Q: What does r2SCAN meta-GGA give for RbSc$_{5}$Te$_{8}$ (space group C2/m) ([100] axis strained uniaxially by -2%)?
A: The strain energy per atom is 1.976 meV atom⁻¹ and the longitudinal stress in uniaxial tension (+) or compression (−) is -0.951 GPa.

Q: What does r2SCAN meta-GGA give for Nb$_{5}$Te$_{4}$ (space group I4/m) ([001] axis strained uniaxially by +3%) (remark: doubtful)?
A: The strain energy per atom is 2.698 meV atom⁻¹.

Q: What does DFT (PBEsol) give for Co$_{5}$Ga$_{4}$Al (space group P4/mmm) ([110] axis strained uniaxially by +1.5%)?
A: The strain energy per atom is 2.136 meV atom⁻¹ and the longitudinal stress in uniaxial tension (+) or compression (−) is 3.702 GPa.

Q: What does rigid-ion Morse (force field) give for tetragonal SrSnO$_{3}$ (space group I4/mcm) (+3% (001) biaxial strain, out-of-plane dimension fixed)?
A: The strain energy per atom is 23.03 meV atom⁻¹ and the mean in-plane stress σ$_{∥}$ (positive = tensile) is 8.540 GPa.

Q: What does PET-OMat-S (machine-learned potential) give for Ti$_{3}$Se$_{5}$ (space group C2/c) ([010] axis strained uniaxially by +3.6%)?
A: The strain energy per atom is 8.009 meV atom⁻¹ and the longitudinal stress in uniaxial tension (+) or compression (−) is 3.423 GPa.

Q: What does SevenNet-0 (machine-learned potential) give for ZrRuCo$_{4}$ (space group F$\bar{4}$3m) (-1% equibiaxial strain in (001))?
A: The strain energy per atom is 1.699 meV atom⁻¹ and the mean in-plane stress σ$_{∥}$ (positive = tensile) is -2.168 GPa.

Q: What does MACE-MPA-0 (machine-learned potential) give for LiMgPdSn-type MnFeCoGa (-0.75% equibiaxial strain in (001))?
A: The strain energy per atom is 0.650 meV atom⁻¹ and the mean in-plane stress σ$_{∥}$ (positive = tensile) is -1.141 GPa.

Q: What does PET-OMat-S (machine-learned potential) give for GaAlBi$_{2}$ (space group Pmm2) (+3% equibiaxial strain in (001))?
A: The strain energy per atom is 10.36 meV atom⁻¹ and the mean in-plane stress σ$_{∥}$ (positive = tensile) is 1.594 GPa.